At the r²SCAN level, Ba3Sr3AsP2Br3 (Cm, No. 8) (remark: doubtful) shows a harmonic average of the effective mass of holes over crystal directions of 2.665 m_0. According to AM05, HgIn2Te3Se (Cm, No. 8) has a harmonic average of the effective mass of holes over crystal directions of 0.468 m_0 and an alloy formation enthalpy from the P-42m parent compounds HgIn2Se4 and HgIn2Te4 of 5.028 meV/atom. At the PBEsol level, AcAgOSe (P4/nmm) shows a harmonic average of the effective mass of holes over crystal directions of 0.354 m_0, a G_VRH of 36.14 GPa, a VRH Young's modulus of 93.11 GPa, a C11 of 145.9 GPa and a C12 of 49.47 GPa. According to mBJ, Mg3Se2Te (Imm2, No. 44) (remark: doubtful) has a harmonic average of the effective mass of holes over crystal directions of 0.856 m_0. At the EV93 level, MgCd2SbClI2 (Pm, No. 6) shows a harmonic average of the effective mass of holes over crystal directions of 0.352 m_0. At the PBEsol level, ordered Ga1.5Al0.5Se0.5Te2.5 (Cm, No. 8) shows a harmonic average of the effective mass of holes over crystal directions of 0.569 m_0. At the mBJ level, KLaO2 (R3m, No. 160) (remark: doubtful) shows a harmonic average of the effective mass of holes over crystal directions of 3.485 m_0. According to PBEsol, CaNb2O6 (C2/m, No. 12) (remark: doubtful) has a harmonic average of the effective mass of holes over crystal directions of 1.376 m_0. According to r²SCAN, NaAg3TiS4 (P-43m, No. 215) has a harmonic average of the effective mass of holes over crystal directions of 0.710 m_0. According to PBEsol+D3(BJ), CaSnN2 (I-42d, No. 122) has a harmonic average of the effective mass of holes over crystal directions of 0.715 m_0. At the vdW-DF3-opt2 level, Ba3SSe2 (P-3m1, No. 164) shows a harmonic average of the effective mass of holes over crystal directions of 0.506 m_0. According to r2SCAN+D3(BJ), ordered GaI0.5Br1.5 (Cm, No. 8) has a harmonic average of the effective mass of holes over crystal directions of 1.010 m_0, a G_VRH of 6.28 GPa, a VRH Young's modulus of 15.78 GPa, an ω_max(Γ) of the simulation cell of 320.8 cm⁻¹, an alloy formation enthalpy from the C2/m parent compounds GaI2 and GaBr2 of 6.072 meV/atom and a Poisson's ratio νH in the Hill approximation of 0.258. At the r²SCAN level, Rb2CaCdAs2 (P-4m2, No. 115) shows a harmonic average of the effective mass of holes over crystal directions of 0.781 m_0. At the rVV10 level, Mg2In2S2Se3 (P-3m1, No. 164) shows a harmonic average of the effective mass of holes over crystal directions of 0.416 m_0, a G_VRH of 16.80 GPa, a VRH Young's modulus of 43.94 GPa, a C11 of 75.84 GPa and a C12 of 31.49 GPa. At the r²SCAN level, ordered NaSn0.5Ge0.5I3 (R3, No. 146) shows a harmonic average of the effective mass of holes over crystal directions of 0.391 m_0, a G_VRH of 4.14 GPa, a VRH Young's modulus of 10.34 GPa, a C11 of 12.72 GPa, a C12 of 5.07 GPa and a C13 of 4.35 GPa. According to PBEsol, CaZn2As2 (P-3m1) has a harmonic average of the effective mass of holes over crystal directions of 0.144 m_0. At the AM05 level, B3Al2As4Sb (R3m) (remark: doubtful: the gap is so narrow that the bands may be inverted) shows a harmonic average of the effective mass of holes over crystal directions of 0.283 m_0. According to AM05, In5GaP6 (P-4m2, No. 115) has a harmonic average of the effective mass of holes over crystal directions of 0.132 m_0. According to LDA, ordered Zn0.2Cd0.8Se0.2Te0.8 (Imm2, No. 44) has a harmonic average of the effective mass of holes over crystal directions of 0.105 m_0. At the HSE06 level, CoNbVO6 (P1, No. 1) (remark: doubtful) shows a harmonic average of the effective mass of holes over crystal directions of 4.561 m_0. At the LDA level, CuC4N3 (Ima2, No. 46) (remark: doubtful) shows a harmonic average of the effective mass of holes over crystal directions of 1.550 m_0. At the mBJ level, ordered Ga0.75Al0.25Sb0.5P0.5 (Cmm2, No. 35) shows a harmonic average of the effective mass of holes over crystal directions of 0.211 m_0. According to r²SCAN, ZnTiO3 (Cmc21, No. 36) has a harmonic average of the effective mass of holes over crystal directions of 1.838 m_0 and a ΔE (vs. R-3 phase) of 60.70 meV/atom. According to r²SCAN, Na2AgCl3 (Immm, No. 71) (remark: doubtful) has a harmonic average of the effective mass of holes over crystal directions of 1.476 m_0.